h-BN [P63/mmc], Be on B's site next to C on N's site, at the measured lattice, charge +1, spin 1/2, about Cs symmetry, nucleus: Be with 3 N at 1.67 to 1.88 Å and 1 C at 1.75 Å, part of the defect, 1.67 Å from the atom with the most spin by HSE06 -> isotropic hyperfine coupling constant for ⁹Be 4.04 MHz, ⁹Be dipolar HFC constant A_dip (A∥ = A_iso + 2A_dip) 0.46 MHz, e²qQ/h (⁹Be) 0.38 MHz, η 0.06, Voronoi atomic spin population ρ 0.017 electrons, s contribution to the site's PAW-sphere spin magnetisation -0.003 electrons
α-cristobalite SiO2(101) with 4.9 Q³ silanols/nm², Br atom (in BrHOSb; bonded to Sb) of the adsorbed product of the step O-SbBr2* + H2O → O-SbBr(OH)* + HBr (earlier: SbBr3 binds at O-H and loses Br as HBr), adsorbate coverage of 0.61 per nm² by r2SCAN ΔSCF on r2SCAN+rVV10 geometries (remark: its lab check passed, but had no case like this; the product may have lower forms; less sure, as electrons probably drifted into a level that the hole pulls down) -> binding energy E_b of the bromine 3d5/2 level with respect to the vacuum level of the surface without adsorbates (calibrated to one measured line) 75.71 eV
4H-SiC [P63mc], Cl on C's site next to Sc on Si's site, 4H polytype, charge 0, on the C site with 4 Si at 1.89 Å and the Si site with 4 C at 1.88 to 1.89 Å by r2SCAN -> Bader charge of one C atom 3.6 Å from the defect center -2.66 e, average net Bader charge of 3 silicon atoms at a distance of 3.7 Å from the defect centre 2.71 e, Bader charge of one C atom 4.2 Å from the defect center -2.73 e
MgZnO2 (Pmc21) with Zr on 3.12% of the Mg sites (6.6×10²⁰ cm⁻³), ordered alloy, periodic array of neutral dopants, at the undoped r2SCAN lattice, no spin-orbit coupling by TASK on r2SCAN geometries (remark: not checked against measurements) -> change in VBM energy due to doping, with the host atom cores as reference -0.008 eV, unfolded spectral weight of the valence band maximum 90 %, Zr character of the VBM 0.0 %, doping-induced conduction band edge shift (aligned at the host cores) -0.151 eV, CBM spectral weight 98 %, Zr character of the CBM 1.0 %
a-GaZnO (Ga:Zn = 5:1), O atom (neighbours Ga at 1.89 Å (which has 4 O), Ga at 1.90 Å (4 O), Ga at 1.96 Å (4 O)), sample 4, generated by quenching, no defect introduced, smeared by 1 eV, energy axis anchored to the peak position measured for ZnO by r2SCAN with half a core hole (remark: not checked against measurements; a learned potential made the glass) -> peak absorption cross section at the oxygen K edge (1st peak out of 3) 1.28 Mb, σ_abs at O K-edge peak 2 of 3 1.01 Mb, σ_abs at the 3rd of 3 O K-edge peaks 0.84 Mb
near-interface V_O for SiO2 on polar 4H-SiC faces, model 3, 5.2 Å from the C-face 4H-SiC (000-1) interface (interface 2) into the amorphous SiO2, bonded to 2 Si by HSE06 (remark: one site in one model) -> total spin magnetic moment (q = +1) 1 μB, shortest distance between Si atoms on opposite sides of the vacancy, charge state +1 5.37 angstrom, largest atomic Hirshfeld spin population, on Si, charge state +1 0.70 μB
elemental ruthenium [P63/mmc], solute element Co at the (0001)-oriented free surface, (01-19) vicinal, no reconstruction, step B (close-packed, triangular microfacet), alternating A/B steps, average terrace width 10.5 Å, first-layer Co_Ru at mid-terrace, 1 Co/8.1 Å of step by LDA on rescaled PBEsol geometries -> Co site moment, m(Co) 0.6 μB
[Bi(C2H5NO2)(OH)(H2O)3]2+ = [Bi(C2H4NO2)(OH)(H2O)3]+ + H+ (aqueous), ligand, in any protonation state: glycinate by ωB97M-V/C-PCM//B3LYP-D4 with no outer waters and a literature proton hydration energy (remark: the same calculation in ωB97M-V/SMD missed its lab check) -> acid dissociation exponent at 25 °C -4.2
reaction TiCpCl3* → Ti(cyclo[CCHCHCHCH])Cl3* + H* on Si-terminated C54-TiSi2(111) precovered with 8.8 Si per nm², slab area 1.36 × 10⁻¹⁴ cm² per cell by r2SCAN+rVV10//rev-vdW-DF2 (remark: the same calculation in rev-vdW-DF2 missed its lab check on clean surfaces' barriers; the barrier may be far too high, as the top wasn't joined to the reactant; no saddle, as the path falls straight to the products) -> forward barrier on the proposed reaction coordinate, measured from the adsorbed reactant 1.03 eV, maximum energy along the proposed reaction path, relative to the gas-phase reactant 0.44 eV
Ru2Al3 [I4/mmm], K on Ru's site by optB86b-vdW on r2SCAN geometries (remark: not checked against measurements; may not be converged with the cell's size) -> defect formation energy of dissolved K, chemical potentials fixed by bulk K and bulk Ru 6.25 eV
CO2 adsorbed on bare monoclinic HfO2(001), coverage 0.95 per nm², intact by rev-vdW-DF2//r2SCAN+rVV10 (remark: the surface is metastable, as it has a lower form) -> E_ads (negative for stable adsorption) -1.85 eV
low-density non-crystalline InGaZnO4 (mass density 5.24 g/cm³), O atom (neighbours Ga at 1.85 Å (which has 4 O), In at 2.06 Å (4 O), In at 2.10 Å (4 O); 2.82 Å from the defect) at an O vacancy with one H 3.7 Å away (charge -1; as H on metal; the missing O was bonded to 1 In and 2 Zn; the metals nearest to the vacant site are In at 1.7 Å, Zn at 1.8 Å, Zn at 1.9 Å, Zn at 2.5 Å and Zn at 3.2 Å) by LAK on r2SCAN geometries (remark: such values missed their lab check; a learned potential made the glass; metals trap two of the electrons, and in HSE06 such forms are almost never as stable as charge +1) -> ¹⁷O quadrupolar coupling constant C_Q 3.95 MHz, quadrupole asymmetry parameter η 0.23
a-InZnO (In:Zn = 1:3), O atom (bonded to 3 In; to 3 In and 1 Zn without the defect; 3.95 Å from the defect) at interstitial H (charge -1; as a hydroxyl; nearest metals Zn at 2.3 Å, Zn at 2.4 Å, Zn at 2.4 Å, In at 2.7 Å and Zn at 2.8 Å) by HSE06 on r2SCAN geometries (remark: such values missed their lab check; a learned potential made the glass; it may ionize in a larger cell; metals trap two of the electrons, and in HSE06 such forms are almost never as stable as charge +1; includes a lasting rearrangement of the glass) -> ¹⁷O quadrupolar coupling constant C_Q -3.05 MHz
HfO2/Si(001) interface, Si atom (bonded to 1 O at 1.67 Å and 2 Si at 2.38 Å; 2.1 Å from the defect's centre; 1.9 Å into the Si from the interface) at a Si vacancy (charge 0; 0.4 Å into the Si from the interface) in a stack by HSE06 (remark: one small model of the interface) -> ground-state Si partial charge from intrinsic atomic orbitals 0.56 e
a-InZnO (In:Zn = 2:1), Zn atom (bonded to 4 O; 3.11 Å from the defect) at an O vacancy (charge 0; the missing O was bonded to 3 In; nearest metals In at 1.6 Å, In at 2.0 Å, In at 2.4 Å, Zn at 3.1 Å and In at 3.5 Å) by r2SCAN (remark: such values missed their lab check; a learned potential made the glass; the sign means little, as η is near 1) -> C_Q(⁶⁷Zn) 17.1 MHz, quadrupole asymmetry parameter η 0.93
layer of (001)-oriented m-HfO2 with an amorphous SiO2 underlayer, Hf atom (bonded to 6 O at 1.97 to 2.19 Å; 2.7 Å from the defect's centre; 1.7 Å into the monoclinic HfO2 from the interface) at interstitial H (charge +1; 0.2 Å into the monoclinic HfO2 from the interface) in a stack by HSE06 ΔSCF (remark: atoms' shifts narrowly missed their lab check; one small model of the interface; the frozen core made Hf's shifts 21% too large in test molecules) -> Hf 4f XPS peak shift on the binding-energy scale, measured from the mean position inside the defect-free monoclinic-phase HfO2 0.47 eV
GaSb [F-43m], in shear on (111) along [11-2], other stresses relaxed by r2SCAN -> length of the most stretched Ga–Sb bond at 17.5% shear strain 2.700 angstrom, length of the most stretched Ga–Sb bond at 21% shear strain 2.707 angstrom, length of the most stretched Ga–Sb bond at 24.5% shear strain 2.712 angstrom, length of the most stretched Ga–Sb bond at 28% shear strain 2.718 angstrom, length of the most stretched Ga–Sb bond at 31.5% shear strain 2.725 angstrom, length of the most stretched Ga–Sb bond at 35% shear strain 2.731 angstrom
monoclinic HfO2(010) sandwiched between W(110) electrodes, W atom (bonded to 1 O at 2.17 Å and 10 W at 2.71 to 3.22 Å; bonded to the added O; 2.2 Å into the electrode from the electrode's outer plane) at interstitial O (2.5 Å into the electrode from the electrode's outer plane) in a stack by PBEsol ΔSCF on r2SCAN geometries (remark: atoms' shifts narrowly missed their lab check; one small model of the interface) -> Fermi-level-referenced W 4f7/2 binding energy (calibrated with one measured line) 31.42 eV, W 4f binding energy shift with respect to the average peak position within the electrode without the defect 0.33 eV, initial-state contribution to the W 4f core-level shift relative to the mean line position inside the electrode without the defect 0.41 eV, ΔE_B(W 4f), final-state component, with zero at the mean line inside the electrode of the defect-free stack -0.08 eV
beta-trisilicon tetranitride [P63/m], Hg_Si center, charge -3, spin 1/2, about Cs symmetry, nucleus: Si with 4 N at 1.65 to 1.77 Å, 2.9 Å from the atom with the most spin, mean of 2 alike by HSE06 (remark: this charge is never the stable one; the isotropic part lacks core polarization) -> eigenvalue of A(²⁹Si) closest to zero 3.66 MHz, ²⁹Si A-tensor principal component of second-largest magnitude 4.83 MHz, largest-magnitude principal value of the ²⁹Si hyperfine tensor 5.53 MHz
2H-MoS2 [P63/mmc], N on S's site next to N on S's site, 2H polytype, at the measured lattice, charge 0, D3h symmetry, local vibrational mode: the highest of 4, mainly a stretch of N-N by r2SCAN (remark: the structure may be metastable in r2SCAN) -> fraction of the mode's kinetic energy on the other of the two defect N atoms 0.48, KE(N)/KE(mode) for one of the defect's two N atoms 0.48, angle between the c axis and the displacement of the other of the two N atoms in the defect 1 deg
α-aluminum(III) oxide, Tc_Al center, most favourable atomic arrangement for each defect charge by HSE06 (remark: the supercell may bias an open shell's anisotropy; not checked against measurements) -> biaxial strain coefficient of the formation energy, (001) plane, tensile strain positive, charge state q = 0 -190 meV/%, strain derivative of the defect formation energy for uniaxial stress along [100] (tensile strain positive), charge state 0, minimum over defect orientations -73 meV/%, strain derivative of the defect formation energy for uniaxial stress along [100] (tensile strain positive), charge state 0, maximum over defect orientations -56 meV/%
fluorinated m-HfO2(-111) with 18.3 F/nm², reaction Hf(NMe2)2* + F* + HNMe2(g) → Hf(NMe2)3* + HF(g) at a top Hf atom (originally bonded to 6 F; already out on the surface, 6.3 Å from its lattice site), restructured surface, 1.31 nm² supercell by HSE06-D3(BJ)//r2SCAN+rVV10 (remark: not checked against measurements; includes a rearrangement of the surface; the last uptake includes an O atom's return to its site; the surface has many rebuilt forms, and lower ones may exist; the surface is metastable, as it has a lower form) -> ligand uptake energy (negative = exothermic) 1.16 eV
anation of [Ce(H2O)8]³⁺ by CHO2⁻ in aqueous medium to yield [Ce(CHO2)(H2O)7]²⁺ and H2O, ligand, in any protonation state: formate by PBE0-D3(BJ)/SMD//B3LYP-D4 with no outer waters (remark: the same calculation in ωB97M-V/SMD missed its lab check; the method's mean absolute error on like measurements is 10.0 log units) -> log10 of the stability constant at 25 °C 6.1
rutile tin(IV) oxide [P42/mnm], Cr_Sn center, spin state with total moment 1 μB for defect charge +1 and 2 μB for defect charge 0 by HSE06 + one-dimensional multiphonon theory (remark: the spin is unsure; other routes probably dominate; such values missed their lab check badly, and real capture can be far faster) -> direct nonradiative multiphonon electron capture cross section at room temperature, initial charge state +1 2.2e-24 cm², direct nonradiative multiphonon electron capture cross section at T = 450 K, initial charge state +1 1.6e-23 cm², electron capture coefficient C_n at room temperature by direct multiphonon capture, initial charge state +1 5.5e-17 cm³/s, E_σ for electron capture near 300 K, initial charge state q = +1 0.11 eV, hole capture cross section by direct multiphonon emission at room temperature for the defect in charge state 0 1.3e-18 cm², hole capture cross section by direct multiphonon emission at 150 K for the defect in charge state 0 1.7e-18 cm²